Simulation summary

SiC (4H polytype, (000-1) face, H-covered), neutral P atom on C's site, periodic cell with a 0.98 nm² cross section by r2SCAN+rVV10 => change in the cell's outward dipole (with P in the top atomic layer, from the slab with P in the fifth atomic layer) -0.24 e Å, change in the cell's outward dipole (with P in the top atomic layer, without that site's H, from the slab with P in the fifth atomic layer) -0.20 e Å
the reactant complex of the gas-phase reaction MoO2Br2 + HOSiH2OSiH2OH → MoO(OSiH2OSiH2OH)(OH)Br2, singlet; path: proton relay through the neighboring OH; second reactant: a molecular model of a pair of neighbouring silanols; surface modeled: silica by PBE0-D3(BJ)//ωB97X-D3(BJ) (remark: not checked against measurements) => ΔH(298 K) relative to separated reactants -45.1 kJ mol⁻¹
aqueous cleavage of the Al-O bond of [Al(OH)3-OSi(OH)3]⁻ (a cluster model of a silicate of Al) by F⁻, 3 extra explicit H2O, [etchant] = 1 M, incoming ligand coordinates to the metal first by PBE0-D3(BJ)/SMD//B3LYP-D4 (remark: this method missed its lab check; the change with temperature is unreliable; continuum solvation is poor at so high a charge; the metal has fewer neighbors than in many solids, so may react far more easily than its film; the metal may hold too few waters; ωB97M-V's barriers on metals are below measured ones; forms with a further bridge, which can be much lower, were left out) => log₁₀(k<sub>TST</sub>/s⁻¹) per bond (80 °C, [etchant] = 1 M) 3.3
Ca single atom on defective free-standing 1H-WSe<sub>2</sub> monolayer with one missing W atom, where the adatom comes to rest after approaching the upper face by r2SCAN+rVV10 => net Bader charge of Ca 1.46 e, m<sub>Hirshfeld</sub>(Ca) 0.00 μB, total magnetic moment 0 μB, distance of closest approach between Ca and Se atoms 2.66 Å
hydrogen interstitial near the heterointerface of an amorphous Al<sub>2</sub>O<sub>3</sub> film on amorphous SiO<sub>2</sub>, 3.6 Å from interface 2 in a-SiO<sub>2</sub>, bonded to 1 O for q = +1 and to 1 Si for q = -1, E<sub>F</sub> at the VBM of a-Al<sub>2</sub>O<sub>3</sub>, relative to H<sub>2</sub> molecules by HISS (remark: one site in one model; a lower state of another sort isn't counted; not checked against measurements) => defect formation energy in charge state 0 2.27 eV
Ni_6 on Si(111):CH<sub>3</sub>, one CH<sub>3</sub> per outermost Si atom, energetically best mounded or standing shape by r2SCAN+rVV10 (remark: may include a change of the surface itself; an atom lies within the surface) => shortest Ni-Ni internuclear distance in the cluster 2.29 Å, shortest bond length to surface H 1.68 Å, cluster net charge from Bader analysis -1.52 e, μ<sub>spin</sub>(cluster), Hirshfeld 0.0 μB, E<sub>adh</sub> (vs. isolated cluster at its as-adsorbed geometry, positive if bound) 13.54 eV
a-InGaZnO<sub>4</sub>, O atom (bonded to 2 In and 2 Zn; 2.69 Å from the defect) at an O vacancy holding two H (charge 0; as two H on metals; the missing O was bonded to 3 In and 1 Ga; nearest metals Ga at 1.7 Å, In at 2.1 Å, In at 2.3 Å, In at 2.6 Å and Zn at 3.4 Å) by r2SCAN meta-GGA (remark: such values missed their lab check; a learned potential made the glass) => ¹⁷O quadrupolar coupling constant C_Q 4.04 MHz, electric field gradient asymmetry parameter 0.77
SiH3(NMe2) adsorbed on bare TiN(100), molecular adsorption, coverage 0.86 nm⁻² by RPA@PBEsol//r2SCAN+rVV10 (remark: not checked against measurements) => adsorption energy E<sub>ads</sub> (negative = exothermic) -1.47 eV
cubic aluminium (Al) (#225), freestanding 0.42-nm-thick (110)-oriented thin film, 3-layer slab at 300 K, current in the [1-10] direction by PBEsol on rescaled r2SCAN geometries (remark: not checked against measurements) => width-normalized ballistic conductance at ΔE<sub>F</sub> = -0.2 eV 8.80 G₀/nm, width-normalized ballistic conductance at ΔE<sub>F</sub> = -0.1 eV 9.17 G₀/nm, width-normalized ballistic conductance at ΔE<sub>F</sub> = +0.1 eV 9.60 G₀/nm, width-normalized ballistic conductance at ΔE<sub>F</sub> = +0.2 eV 9.75 G₀/nm
a-HfO<sub>2</sub> with a surface OH coverage of 6.7 per nm², reaction O-H* + HfCp2Me2 → O-Hf(C5H5)Me2* + CpH (HfCp2Me2 = bis(cyclopentadienyl)dimethylhafnium), at a gas pressure of 10 Pa, in a 1.19 nm² simulation cell by transition-state theory on ωB97M-V//r2SCAN+rVV10 (remark: r2SCAN+rVV10 missed its lab check on sticking probabilities; one patch of a glass that a learned potential made; with estimated vibrations) => log10(net TOF / s⁻¹) at 150 °C, without competing reactions -4.8, log10(net TOF / s⁻¹) at 250 °C, without competing reactions -3.8, log10(net TOF / s⁻¹) at 350 °C, without competing reactions -3.6, log10(net TOF / s⁻¹) at 450 °C, without competing reactions -3.4
low-cristobalite SiO<sub>2</sub>(101) carrying 4.9 single silanol (≡Si–OH) sites per nm², etch step (*O)3Si(OCH3) + HCl(g) → (*O)2SiCl(OCH3) + *OH (HCl breaking the Si-O back bond), periodic slab with a lateral area of 1.63 nm² by RPBE//r2SCAN+rVV10 (remark: not checked against measurements) => initial-state adsorption energy E<sub>ad</sub> (negative for binding) -0.11 eV, product energy relative to the separated reactants 1.24 eV, E(product) − E(separated reactants) at the best site found 0.48 eV
1,2,4-triazole adsorbed on bare α-MoO3(010), molecular adsorption, coverage 0.77 nm⁻² by r2SCAN+rVV10 => adsorption energy E<sub>ads</sub> (negative = exothermic) -0.39 eV
one Zr atom on free-standing pristine monolayer 1T-HfS2, where it lands by r2SCAN+rVV10 (remark: this method missed its lab check) => absolute out-of-plane displacement from the sheet mid-plane 2.47 Å
dissociation of adsorbed Mo(NH)(CO) into adsorbed MoN(CO) and H on Mo/N-terminated β-Mo<sub>2</sub>N(001) by optB88-vdW//rev-vdW-DF2 (remark: the same calculation in rev-vdW-DF2 missed its lab check) => reaction barrier measured from the adsorbed reactant 1.35 eV
wurtzite ZnO co-doped with Li (8.33% of cation sites) and Ga (8.33% of cation sites), stress-free, single Zn<sub>40</sub>Li<sub>4</sub>Ga<sub>4</sub>O<sub>48</sub> special quasirandom structure, collective polarization reversal through the hexagonal-BN-like intermediate by HSE06 on r2SCAN+rVV10 geometries => calculated bandgap energy (at the transition state) 2.52 eV
unimolecular decomposition of NbO<sub>2</sub>(g) to NbO(g) and O(g) by r2SCAN-D4//ωB97X-D3(BJ) (remark: not checked against measurements) => bond dissociation energy D_0 6.64 eV
gas-phase oxidative addition Ir(MeCp) + SiH2Cl2 → IrH(SiHCl2)(MeCp) by PW6B95-D3(BJ)//ωB97X-D3(BJ) (remark: the same calculation in ωB97M-V missed its lab check on transition metals' reaction enthalpies; strong spin-orbit coupling is left out) => Δ<sub>r</sub>H(298 K) -357.6 kJ mol⁻¹
a-InGaZnO (In:Ga:Zn = 1:3:6), Zn atom (bonded to 4 O; 3.53 Å from the defect) at an O vacancy (charge +2; the missing O was bonded to 1 Ga and 2 Zn; nearest metals Ga at 1.8 Å, Zn at 2.6 Å, Zn at 3.0 Å, Zn at 3.3 Å and Zn at 3.5 Å) by LAK on r2SCAN geometries (remark: such values missed their lab check; a learned potential made the glass; includes a lasting rearrangement of the glass) => C_Q(⁶⁷Zn) 21.1 MHz
gas-phase dissociative ionization e⁻ + GaMe2(CH2tBu) → GaMe(CH2tBu)⁺ + CH3 + 2 e⁻ by PBE0-D3(BJ)//ωB97X-D3(BJ) (remark: not checked against measurements) => thermochemical threshold at 0 K 8.69 eV
amorphous Si<sub>3</sub>N<sub>4</sub> with surface densities of 4.3 NH<sub>2</sub> and 4.3 NH per nm², MoCl5 adsorbed on a full inhibitor layer of benzenethiol (bound by PhSH + NH2* → C6H5S* + NH3; 3.4 per nm²), lateral cell area: 1.16 nm² by HSE06-D3(BJ)//r2SCAN+rVV10 (remark: not checked against measurements; one patch of a glass that a learned potential made; the slab has a lower form) => adsorption energy of the intact molecule, negative when bound -0.63 eV
In-Zn-O in the amorphous phase (In:Zn at. ratio 5:1), In atom (bonded to 5 O; to 6 O without the defect; 2.62 Å from the defect) at an O vacancy holding one H (charge +1; as H on metal; the missing O was bonded to 4 In and 1 Zn; nearest metals Zn at 1.9 Å, In at 2.4 Å, In at 2.6 Å, In at 2.8 Å and In at 2.8 Å) by HSE06 on r2SCAN geometries (remark: such values missed their lab check, which had only other elements; a learned potential made the glass) => ¹¹⁵In quadrupolar coupling constant C_Q -201 MHz
Si dangling bond back-bonded to three O atoms near the interface of SiO<sub>2</sub> on the polar (0001) and (000-1) faces of 4H-SiC, 4.6 Å into the amorphous SiO2 from interface 1, the Si face, (0001), of 4H-SiC against SiO2, total charge 0, reaction: Si-H + H′2 → Si-H′ + HH′ by r2SCAN + harmonic transition-state theory (remark: one path at one site in one model; only H's modes are counted; no tunnelling; the same calculation in HSE06 missed its lab check) => forward H/D kinetic isotope effect at 125 °C 1.6, forward H/D kinetic isotope effect at 400 °C 1.8, k<sub>H</sub>/k<sub>D</sub> for the reverse reaction at 125 °C 1.6, k<sub>H</sub>/k<sub>D</sub> for the reverse reaction at 400 °C 1.8
Si<sub>0.5</sub>Ge<sub>0.5</sub>(100)-(2×1), with one Cl on each dimer atom, etch step (*Si)2GeCl2 → the surface without it + GeCl2(g) (GeCl2 leaving; once the site has reacted with 1 Cl2), Ge site, starting bonds (Å): Cl 2.14, Cl 2.24, Si 2.37, Si 2.46, cell 1.22 nm² by HSE06-D3(BJ)//r2SCAN+rVV10 with a ωB97M-V cluster correction (remark: not checked against measurements; includes the strain of a crowded layer; one random arrangement of the alloy) => ΔE<sub>rxn</sub> before desorption of the products 0.85 eV
step in which adsorbed CH<sub>2</sub>C(O)CHCHCHCH and adsorbed O react to give adsorbed CH<sub>2</sub>C(O)CHCCHCH and adsorbed OH on Rh(111) by r2SCAN+rVV10//rev-vdW-DF2 (remark: the same calculation in rev-vdW-DF2 missed its lab check; the slab's lower magnetic state isn't used) => E<sub>a</sub> relative to separately adsorbed reactants 1.56 eV
(-301) twin domain boundary in β-Ga<sub>2</sub>O<sub>3</sub> by HSE06 hybrid DFT (remark: not checked against measurements) => work of separation, W<sub>sep</sub> 1.17 J m-2
aqueous oxidation of the Si-H bond of Si(OH)-H on an edge of a ten-atom cage cut from silicon and capped with H, as on a (100) face (a cluster model of silicon) by HO2⁻, 3 extra explicit H2O, [etchant] = 1 M, multistep oxidation pathway by B3LYP-D4/C-PCM (remark: this method missed its lab check) => ΔG at 25 °C from the lower to the upper of the two points defining the ωB97M-V barrier 60.7 kJ mol⁻¹
process SrS(g) + e⁻ → Sr(g) + S⁺(g) + 2e⁻ by CCSD(T)//ωB97X-D3(BJ) (remark: not checked against measurements) => thermochemical threshold at 0 K 13.56 eV
Si<sub>44</sub>N<sub>62</sub>H<sub>26</sub> model of a-SiN:H with 20% hydrogen content, reaction Si-H + H2 → Si-H + H2 of one molecule with one Si-H bond, at one 1.48 Å bond picked for a low transition state, with the attacked Si bonded to 1 H and 3 N, and the leaving H to 1 Si, at the transition state by r2SCAN+rVV10 (remark: the glass is a bond-switching model; other bonds change too) => Bader effective charge of the Si being attacked 3.03 e, atoms-in-molecules (AIM) net charge of the leaving hydrogen -0.33 e, Bader charge on the attacking H atom of the molecule -0.57 e, atoms-in-molecules (AIM) net charge of the transferred hydrogen 0.15 e
pseudomorphic Nb/Al(100) by rev-vdW-DF2 (remark: the same calculation in r2SCAN+rVV10 missed its lab check on wetting; the program warned about an electronic state) => −E<sub>ads</sub> per atom for the first monolayer, relative to free atoms (positive = bound) 6.75 eV
tetragonal polymorph of HfO<sub>2</sub> (P42/nmc) with zirconium replacing 25% of the host cations, zero pressure, one Hf<sub>24</sub>Zr<sub>8</sub>O<sub>64</sub> SQS by r2SCAN+rVV10 (remark: not checked against measurements) => Hill average of the bulk modulus, K<sub>H</sub> 206 GPa, shear modulus (Voigt–Reuss–Hill average) 75 GPa
bare Ru(0001) surface, ordered monolayer of the carboxylic acid C12H24O2 (R-COOH → RCOO* + ½ H2, R = undecyl) by r2SCAN+rVV10 on rev-vdW-DF2 geometries (remark: this kind of calculation missed its lab check) => coverage Γ of lowest E per molecule (tested at 3.97, 4.54 and 5.29) 4.54 molecules/nm²
a-InGaZnO (In:Ga:Zn = 1:4:1), O atom (bonded to 3 Ga; 3.56 Å from the defect) at an O vacancy holding one H (charge +1; as H on metal; the missing O was bonded to 3 Ga; nearest metals Ga at 1.8 Å, Ga at 2.0 Å, Ga at 2.1 Å, Ga at 2.8 Å and Ga at 3.4 Å) by HSE06 on r2SCAN geometries (remark: such values missed their lab check; a learned potential made the glass) => ¹⁷O quadrupolar coupling constant C_Q 5.83 MHz